First-principles data

At the HISS level, interstitial H in amorphous In-Ga-Zn oxide (In:Ga:Zn = 5:1:6) (remark: a learned potential made the glass; not checked against measurements; only 8 of 28 sites gave a value; in r2SCAN it would probably ionise first at some sites; a larger cell would probably lower r2SCAN's barrier at most sites) shows a standard deviation over sites of the lowest single-hop barrier (charge -1, from H on metal to a hydroxyl) of 0.27 eV.